When As1 Li1 Te2 [Cc] is calculated with r2SCAN, the high-frequency dielectric constant ε$_{∞}$ is 18.98.

We ran derived from perturbation theory for the dielectric response (r2SCAN) on Al1 Cd1 Cl4 [C2/m] and found that its Δn (in-plane) is 0.082.

When BaAcAgO3 [Pmmn] is calculated with r2SCAN, the atomic volume is 19 Å^3/atom.

We ran r2SCAN on B4 La1 Ru4 [P4$_{2}$/n] and found that its modulus of elasticity in shear is 103.6 GPa and its tensile modulus is 271 GPa.